DFT results

Within DD-RSH-CAM, an arsenic atom occupying an oxygen lattice site in HfZrO₄ (space group Cmmm, no. 65) (site 4g, first coordination shell of 1 Hf and 2 Zr, d_avg = 2.10 Å) is found to have a distance from the As atom to its nearest neighbour, O (charge +7) of 1.70 Å and a displacement of the As atom from the lattice site (charge +7) of 1.88 Å.
Within DD-RSH-CAM, an arsenic atom occupying an oxygen lattice site in cubic SrTiO₃ (space group Pm3̄m, no. 221) is found to have a distance from the As atom to its nearest neighbour, O (charge +7) of 1.66 Å, a displacement of the As atom from the lattice site (charge +7) of 1.17 Å and a displacement of the As atom from the lattice site (charge +5) of 1.97 Å.